interstitial Cu at the Σ5 (310)[001] symmetric tilt grain boundary in diamond-cubic Si, q = 0, boundary area per solute 0.94 nm²
functional: GGA-PBEsol
remark: not checked against measurements
segregation energy from an interstitial site in bulk Si (negative if bound) (most stable site): -0.32 eV